the gas-phase oxidative addition Rh(C2H4)(acac) + H2O → RhH(C2H4)(acac)(OH), acac: acetylacetonate by ωB97M-V//ωB97X-D3(BJ) (remark: this method missed its lab check on activation energies) -> ΔH‡(298 K) relative to separated reactants on the singlet surface 15.3 kJ/mol
the gas-phase reaction CF3CHCHC(CF3)O → CF2CCHC(CF3)O + HF by optB88-vdW//PBE0-D3(BJ) (remark: the same calculation in ωB97M-V missed its lab check on main-group barriers) -> transition-state enthalpy relative to reactants at 298 K, one step 271.9 kJ/mol
the gas-phase reaction Rh(allyl)(cod) + NH3 → Rh(NH2)(cod) + propene, cod: 1,5-cyclooctadiene by CCSD(T)//PBE0-D3(BJ) (remark: not checked against measurements; the saddle lies below the separated products; the barrier from the reactants' complex may be much higher) -> one-step enthalpic barrier at 298 K, measured from the isolated reactants 79.0 kJ/mol
the gas-phase reaction TeMe2 + H2O → TeMe(OH) + CH4 by PBE0-D3(BJ) (remark: not checked against measurements; the barrier from the reactants' complex may be much higher) -> one-step enthalpic barrier at 298 K, measured from the isolated reactants 240.9 kJ/mol, single-step activation entropy from isolated reactants at T = 298 K, p = 1 bar -146 J/(mol K)
gas-phase abstraction Rh(cod)Cp + H → Rh(cyclo[CH2CH2CHCHCH2CHCHCH])Cp + H2, cod: 1,5-cyclooctadiene by r2SCAN-D4//ωB97X-D3(BJ) (remark: the same calculation in ωB97M-V missed its lab check on activation energies) -> activation enthalpy ΔH‡ at 298 K for the doublet pathway from isolated reactants -18.8 kJ/mol
gas-phase protolysis MoOF4 + HN(CH3)2 → MoO(N(CH3)2)F3 + HF by PW6B95-D3(BJ)//ωB97X-D3(BJ) (remark: the same calculation in ωB97M-V missed its lab check on activation energies) -> ΔH‡(298 K) relative to separated reactants on the singlet surface 24.1 kJ/mol
gas-phase reaction Al(CH3CH(CH3)O)(CH3)2 + SiH(NH2)3 → AlH(CH3)2 + Si(NH2)3(OCH(CH3)2), second reactant: a molecular model of a hydride on nitride; surface modeled: silicon nitride by ωB97M-V//ωB97X-D3(BJ) (remark: not checked against measurements; the saddle lies below the separated products) -> ΔH‡(298 K) relative to separated reactants on the singlet surface -11.3 kJ/mol
gas-phase reaction GeCl3(NiPr2) → GeCl3(NHiPr) + propene by r2SCAN-D4//PBE0-D3(BJ) (remark: not checked against measurements) -> HTS − H_reactants at 298 K, single step 242.2 kJ/mol
gas-phase reaction SiH2(NEt2)2 + HF → SiH2F(NEt2) + HNEt2 by CCSD(T)//PBE0-D3(BJ) (remark: not checked against measurements; the barrier from the reactants' complex may be much higher) -> one-step enthalpic barrier at 298 K, measured from the isolated reactants 13.3 kJ/mol
gas-phase reaction Hf(CH3)2Cp2 + B(OH)(OSiH3)2 → Hf(OB(OSiH3)2)(CH3)2Cp + CpH, second reactant: a molecular model of boron's hydroxyl; surface modeled: silica by PBE0-D3(BJ)//ωB97X-D3(BJ) (remark: not checked against measurements; part of the path wasn't followed, so the barrier may be higher) -> ΔH‡(298 K) relative to separated reactants on the singlet surface 74.1 kJ/mol
the gas-phase reaction Zr(tBu)Cl3 → ZrHCl3 + Me2C=CH2 by ωB97M-V//PBE0-D3(BJ) (remark: not checked against measurements) -> HTS − H_reactants at 298 K, single step 118.5 kJ/mol, ΔG‡ (298 K, 1 bar), one step 120 kJ/mol, ΔG‡ (500 K, 1 bar), one step 120 kJ/mol, ΔG‡ (700 K, 1 bar), one step 119 kJ/mol
the gas-phase reaction Ti(NHtBu)(OMe)3 → Ti(NH2)(OMe)3 + Me2C=CH2 by CCSD(T)//PBE0-D3(BJ) (remark: not checked against measurements) -> HTS − H_reactants at 298 K, single step 288.3 kJ/mol